Computed values

We ran PBEsol on a neutral Sb-on-In antisite in InAl3P2Sb2 (P3m1) (32-atom cell, from the pure elements) and found that its defect formation energy is 1.79 eV.